Calculated properties

Within rVV10, C₅H₅NSe₃ (P-1, no. 2) is found to have a mean atomic volume of 13 Å3/atom.
γ-CuTi-type AgTi (-0.8% uniaxial strain along [110]) was studied in PBEsol, where its computed electronic band gap equals 0.0 eV.